Calculated properties

CCSD(T)//PBE0-D3(BJ) predicts that the gas-phase reaction SiF2I2 → SiF2 + I2 (remark: not checked against measurements) has a ΔH_298K of reaction of 278.7 kJ/mol.
PBE0-D3(BJ) predicts that the gas-phase reaction GeMe3(NHEt) → GeMe3(NH2) + C2H4 (remark: not checked against measurements) has a ΔH_298K for the reaction of 79.1 kJ/mol and a reaction entropy change at 298 K, 1 bar of 157 J/(mol K).
ωB97M-V//ωB97X-D3(BJ) gives the gas-phase oxidative addition Ir(MeCp) + CH3OH → IrH(CH3O)(MeCp) (remark: this method missed its lab check on transition metals' reaction enthalpies; strong spin-orbit coupling is left out) a 298 K reaction enthalpy of -268.4 kJ/mol, a Gibbs free energy of reaction at 100 °C and 1 bar of -201.1 kJ/mol, a Gibbs free energy of reaction at 200 °C and 1 bar of -182.4 kJ/mol, a Gibbs free energy of reaction at 300 °C and 1 bar of -163.8 kJ/mol and a Gibbs free energy of reaction at 400 °C and 1 bar of -145.3 kJ/mol.
ωB97M-V//ωB97X-D3(BJ) predicts that the gas-phase oxygen atom transfer reaction MoOF4 + CO → MoF4 + CO2 (remark: this method missed its lab check on transition metals' reaction enthalpies) has a 298 K reaction enthalpy of 8.4 kJ/mol, a Gibbs free energy of reaction at 100 °C and 1 bar of -0.4 kJ/mol, a Gibbs free energy of reaction at 200 °C and 1 bar of -2.1 kJ/mol, a Gibbs free energy of reaction at 300 °C and 1 bar of -3.7 kJ/mol and a Gibbs free energy of reaction at 400 °C and 1 bar of -5.1 kJ/mol.
ωB97M(2)//PBE0-D3(BJ) predicts that the gas-phase reaction As(NiPr2)3 → AsH(NiPr2)2 + iPrN=CMe2 (remark: not checked against measurements) has a ΔH_298K for the reaction of 55.6 kJ/mol.
PBE0-D3(BJ)//ωB97X-D3(BJ) predicts that the gas-phase formation of GeCl3I and HCl from GeCl4 and HI by protonolysis has a 298 K reaction enthalpy of -11.2 kJ/mol.
ωB97M-V//PBE0-D3(BJ) predicts that the gas-phase reaction InMe3 + NH3 → InMe2(NH2) + CH4 (remark: not checked against measurements) has a ΔH_298K for the reaction of -45.1 kJ/mol, a reaction Gibbs free energy at 298 K and 1 bar of -43 kJ/mol, a reaction Gibbs free energy at 500 K and 1 bar of -43 kJ/mol and a reaction Gibbs free energy at 700 K and 1 bar of -42 kJ/mol.
PBE0-D3(BJ) predicts that the gas-phase reaction Ti(OEt)4 + H2O → Ti(OH)(OEt)3 + EtOH (remark: not checked against measurements) has a ΔH_298K for the reaction of 11.6 kJ/mol and a reaction entropy change at 298 K, 1 bar of 17 J/(mol K).
optB88-vdW//PBE0-D3(BJ) predicts that the gas-phase reaction SiI3N(C(CH3)(NCH3))(CH3) → SiI3NHCH3 + CH3NCCH2 (remark: not checked against measurements) has a ΔH_298K of reaction of 151.9 kJ/mol.
r²SCAN-D4//ωB97X-D3(BJ) gives the gas-phase protolysis Cu(Me-amd) + CH3OH → Cu(CH3O) + HMe-amd (HMe-amd: N,N'-dimethylacetamidine, Me-amd: N,N'-dimethylacetamidinate) (remark: the same calculation in ωB97M-V missed its lab check on transition metals' reaction enthalpies) a 298 K reaction enthalpy of 47.1 kJ/mol.
ωB97M(2)//PBE0-D3(BJ) predicts that the gas-phase reaction HiPr-amd → CH3CH(CH3)NHC(CH3)NCHCH3 + CH3 (HiPr-amd: N,N'-diisopropylacetamidine) (remark: not checked against measurements) has a ΔH_298K of reaction of 324.9 kJ/mol.
ωB97M-V//PBE0-D3(BJ) predicts that the gas-phase reaction Hf(tBu)(NMe2)3 → HfH(NMe2)3 + Me2C=CH2 (remark: not checked against measurements) has a ΔH_298K for the reaction of 86.6 kJ/mol, a reaction Gibbs free energy at 298 K and 1 bar of 33 kJ/mol, a reaction Gibbs free energy at 500 K and 1 bar of -5 kJ/mol and a reaction Gibbs free energy at 700 K and 1 bar of -43 kJ/mol.
ωB97M(2)//PBE0-D3(BJ) gives the gas-phase reaction Mo(NEtMe)6 → MoH(NEtMe)5 + MeN=CHMe (remark: not checked against measurements) a ΔH_298K for the reaction of 127.9 kJ/mol.
PBE0-D3(BJ)//ωB97X-D3(BJ) gives the ligand redistribution Ga(CH3)3(g) + BH3(g) → GaH(CH3)2(g) + BH2CH3(g) (remark: not checked against measurements) a 298 K reaction enthalpy of -27.1 kJ/mol.
ωB97M-V//PBE0-D3(BJ) in PySCF gives the gas-phase reaction SiCl3F → SiCl2F + Cl a ΔH_298K of reaction of 475.7 kJ/mol.
ωB97M(2)//PBE0-D3(BJ) gives the gas-phase reaction MoO2Cl → MoOCl + O (remark: not checked against measurements) a ΔH_298K of reaction of 623.8 kJ/mol.
r²SCAN-D4//PBE0-D3(BJ) gives the gas-phase reaction WO2I2 → WOI2 + O (remark: not checked against measurements) a ΔH_298K of reaction of 694.5 kJ/mol.
r²SCAN-D4//PBE0-D3(BJ) gives the gas-phase reaction Si(NMe2)3(NEtMe) → Si(NHMe)(NMe2)3 + C2H4 (remark: not checked against measurements) a ΔH_298K for the reaction of 85.1 kJ/mol.
PBE0-D3(BJ)//ωB97X-D3(BJ) predicts that the ligand redistribution GaF3(g) + AlH(CH3)2(g) → GaHF2(g) + Al(CH3)2F(g) (remark: not checked against measurements) has a 298 K reaction enthalpy of -141.8 kJ/mol.
r²SCAN+rVV10//PBE0-D3(BJ) gives the gas-phase reaction Si(CH3)3(N(CH3)2) → Si(CH3)3(NCH3) + CH3 a ΔH_298K of reaction of 315.6 kJ/mol.
r²SCAN-D4//ωB97X-D3(BJ) predicts that the gas-phase reaction MoOF4 + Si(OH)(CH3)(OSiH3)2 → MoO(OSi(CH3)(OSiH3)2)F3 + HF (second reactant: a molecular model of a silanol beside a methyl; surface modeled: a low-k organosilicate) (remark: not checked against measurements; the new group bends back onto the metal, which a surface may not allow) has a 298 K reaction enthalpy of -12.8 kJ/mol.
CCSD(T)//ωB97X-D3(BJ) gives the gas-phase reaction of PtCl2(CO)2 with SiH2Cl2 giving the oxidative-addition product PtH(SiHCl2)Cl2(CO)2 (remark: the same calculation in ωB97M-V missed its lab check on transition metals' reaction enthalpies) a 298 K reaction enthalpy of 11.8 kJ/mol.
r²SCAN-D4//PBE0-D3(BJ) predicts that the gas-phase reaction InEt3 + H2O → InEt2(OH) + C2H6 (remark: not checked against measurements) has a ΔH_298K for the reaction of -88.4 kJ/mol.
ωB97M(2)//PBE0-D3(BJ) predicts that the gas-phase reaction vtms → Si(CH2)(CH3)2 + C2H4 (vtms: vinyltrimethylsilane, SiC5H12) (remark: not checked against measurements) has a ΔH_298K of reaction of 221.3 kJ/mol.
PBE0-D3(BJ) predicts that the gas-phase reaction V(OtBu)4 + NH3 → V(NH2)(OtBu)3 + tBuOH (remark: not checked against measurements) has a ΔH_298K for the reaction of 59.2 kJ/mol and a reaction entropy change at 298 K, 1 bar of 50 J/(mol K).
ωB97M-V//ωB97X-D3(BJ) gives the gas-phase protolysis ZrF4 + N2H4 → Zr(NH2NH)F3 + HF (remark: this method missed its lab check on transition metals' reaction enthalpies) a 298 K reaction enthalpy of 58.9 kJ/mol, a Gibbs free energy of reaction at 100 °C and 1 bar of 61.9 kJ/mol, a Gibbs free energy of reaction at 200 °C and 1 bar of 62.6 kJ/mol, a Gibbs free energy of reaction at 300 °C and 1 bar of 63.0 kJ/mol and a Gibbs free energy of reaction at 400 °C and 1 bar of 63.3 kJ/mol.
ωB97M-V//ωB97X-D3(BJ) predicts that the gas-phase reaction WF6 + SiH3OH → W(OSiH3)F5 + HF (second reactant: a molecular model of a lone silanol, in its smallest model; surface modeled: silica) (remark: not checked against measurements) has a 298 K reaction enthalpy of -13.0 kJ/mol, a Gibbs free energy of reaction at 100 °C and 1 bar of -17.7 kJ/mol, a Gibbs free energy of reaction at 200 °C and 1 bar of -18.0 kJ/mol, a Gibbs free energy of reaction at 300 °C and 1 bar of -18.3 kJ/mol and a Gibbs free energy of reaction at 400 °C and 1 bar of -18.6 kJ/mol.
ωB97M-V//PBE0-D3(BJ) predicts that the gas-phase reaction MoBr4 → MoBr3 + Br (remark: not checked against measurements) has a ΔH_298K of reaction of 254.9 kJ/mol.
PBE0-D3(BJ)//ωB97X-D3(BJ) (ωB97X-V for some structures) predicts that the gas-phase reaction Ru(C6H6) + Si(OH)3(Si(OH)3) → Ru(Si(OH)3)2(C6H6) (second reactant: a molecular model of an oxygen vacancy, which is an Si-Si bond; surface modeled: silica) (remark: not checked against measurements; the new group bends back onto the metal, which a surface may not allow) has a 298 K reaction enthalpy of -276.4 kJ/mol.
ωB97M-V//ωB97X-D3(BJ) predicts that the ligand redistribution MoO2Br2(g) + Al(CH3)2Cl(g) → MoO2BrCl(g) + Al(CH3)2Br(g) (remark: not checked against measurements) has a 298 K reaction enthalpy of 5.1 kJ/mol, a Gibbs free energy of reaction at 100 °C and 1 bar of 2.8 kJ/mol, a Gibbs free energy of reaction at 200 °C and 1 bar of 2.1 kJ/mol, a Gibbs free energy of reaction at 300 °C and 1 bar of 1.4 kJ/mol and a Gibbs free energy of reaction at 400 °C and 1 bar of 0.7 kJ/mol.
PBE0-D3(BJ) predicts that the gas-phase reaction Ba(OtBu)2 → Ba(OH)(OtBu) + Me2C=CH2 (remark: not checked against measurements) has a ΔH_298K for the reaction of 71.1 kJ/mol and a reaction entropy change at 298 K, 1 bar of 174 J/(mol K).
PBE0-D3(BJ) predicts that the gas-phase reaction Pt(MeCp)Me3 + H2 → Pt(MeCp)HMe2 + CH4 (remark: not checked against measurements) has a ΔH_298K for the reaction of -74.1 kJ/mol and a reaction entropy change at 298 K, 1 bar of 21 J/(mol K).